With RPBE//rev-vdW-DF2, we obtain for the reaction Ru(cyclo[C(CHCH3)CHCHCHCH])(dmpd)* → Ru(dmpd)* + cyclo[C(CHCH3)CHCHCHCH]* on Ru(0001) (dmpd: 2,4-dimethylpentadienyl) (remark: an adsorbate's ring lies on the surface, and has nearly left its metal) an E_a from the adsorbed reactant of 0.44 eV.
With transition-state theory on rev-vdW-DF2//r²SCAN+rVV10, we obtain for the etch step CF4(g) → CF3 (on 3 Mo) + F (on 1 Mo) (CF4 breaking its C-F bond) on bare β-Mo2N(001) (1.44 nm² cell) (remark: not checked against measurements; its electronic state is in doubt; r2SCAN+rVV10's magnetism here may be an artefact; the surface is metastable, as it has a lower form) a base-10 logarithm of the forward rate per unoccupied site in s⁻¹, from the gas at 1 Torr, 25 °C of -8.8, a base-10 logarithm of the forward rate per unoccupied site in s⁻¹, from the gas at 1 Torr, 250 °C of -3.6, a base-10 logarithm of the forward rate per unoccupied site in s⁻¹, from the gas at 1 Torr, 600 °C of -0.5 and a log10 of the unimolecular rate constant in s⁻¹ at 25 °C, adsorbed state to transition state of -0.5.
With GGA-PBEsol, we obtain for the band of the symmetric Si-C stretch of CH3 bonded to Si (mixed with the symmetric Si-O stretch of O bonded to two Si; one mode per cell) at the reacting site before the step O-SiMe3* + Al2Me6 → O-Al2Me5* + SiMe4 (earlier: SiMe3(NMe2) binds at O-H and loses NMe2 as HNMe2) on SiO2(101) (α-cristobalite, 4.9 single silanols/nm²) (supercell cross-section 1.6 nm²) (remark: such values missed their lab check in r2SCAN+rVV10; less sure, as it couples to atoms that were held) a harmonic frequency of 585 1/cm.
With r²SCAN, we obtain for palladium at the Σ17 (410)[001] symmetric tilt boundary in face-centered cubic copper (solute at the Cu site with the most free volume, 1 atom per 0.79 nm²) (remark: this method missed its lab check) a segregation energy relative to a substitutional site in bulk Cu (negative = favorable segregation) of -0.51 eV.
Calculations on NH2NH adsorbed on Ir(211) precovered with 1.6 (MeCp) per nm² (1.82 nm² cell) with rev-vdW-DF2 yield a minimum bond length from adsorbed-species nitrogen to surface iridium of 2.01 Å, an adsorbate N–H bond length of 1.03 Å and a N–N bond distance in the adsorbate of 1.45 Å.
Calculations on 1,5-cyclooctadiene ligand loss from RhO(cod)* on Rh(100), leaving RhO* and cod* on the surface (cod: 1,5-cyclooctadiene) with rev-vdW-DF2 (remark: this method puts whole depositions too far uphill) yield a reaction energy for separately adsorbed reactants and products of 0.45 eV.
With HSE06 on r²SCAN geometries, we obtain for an O atom (bonded to 1 In, 1 Ga and 1 Zn; 2.86 Å from the defect) at interstitial H (charge -1; as a hydroxyl; nearest metals Zn at 2.4 Å, In at 2.6 Å, Ga at 2.6 Å, Ga at 2.6 Å and Zn at 2.7 Å) in amorphous indium gallium zinc oxide with an atomic ratio of In:Ga:Zn = 1:3:6 (remark: such values missed their lab check; a learned potential made the glass; metals trap two of the electrons, and in HSE06 such forms are almost never as stable as charge +1) a NQCC C_Q for ¹⁷O of 3.77 MHz.
Calculations on a Si–W defect pair (Si_Hf–W_Hf) in monoclinic HfO2 [P2_1/c] (spin-polarized, total moment 2 μB at charge state -2 and 1 μB at charge state -3, not the lowest-energy structure but a metastable one at charge state -2) with r²SCAN (remark: the pair isn't bound at some charges; one charge would lose its carrier to a band; such energies were too low in their lab check) yield an E_opt (vertical), electron photoionization to the conduction band from charge -3 of 0.69 eV.
Calculations on La on Zr's site next to Y on Zr's site in HfZrO4 [Pc] (polar orthorhombic phase, Hf and Zr in alternate (001) planes, charge -1, spin 1/2, about C1 symmetry) with DD-PBE0 on HSE06 geometries (remark: this charge is never the stable one) yield a total net spin on hafnium atoms of -0.01 electrons, a total net spin on lanthanum atoms of 0.04 electrons, a total net spin on oxygen atoms of 0.98 electrons, a total net spin on yttrium atoms of -0.01 electrons and a total net spin on zirconium atoms of -0.01 electrons.
With r²SCAN+rVV10 on rescaled rev-vdW-DF2 geometries, we obtain for subsurface interstitial O under the Al-terminated RuAl(100) surface (the most weakly bound atom of an adsorbed layer of 5.6 O atoms/nm² (4 per cell), with the others left on the surface, most stable site up to 2.15 Å deep) (remark: the same calculation in rev-vdW-DF2 missed its lab check on pure metals; metastable, as a structure with another adatom moved lies lower) an E − E(O on surface) of 3.13 eV.
Calculations on OH⁻-mediated Hf–O bond cleavage in Hf(OH)3–OZr(OH)3 in water, a cluster model of doped or mixed HfO2 (3 more waters included explicitly, 1 mol dm⁻³ etchant, proceeds by hydrolysis) with ωB97M-V/C-PCM//B3LYP-D4 (remark: this method missed its lab check; includes the metal's uptake of water; the metal may hold too few waters; forms with a further bridge, which can be much lower, were left out) yield a ΔG_RC relative to isolated reactants (T = 25 °C) of -194.6 kJ/mol and a free energy barrier to Hf–O bond breaking measured from the isolated reactants at 25 °C of -122.1 kJ/mol.
Calculations on gaseous Ti(vinyl)(NMe2)3 (name: tris(dimethylamido)(vinyl)titanium) with ωB97M-V//ωB97X-D3(BJ) yield a ΔE_relax (cation, neutral geometry → rearranged cation geometry) of -0.82 eV.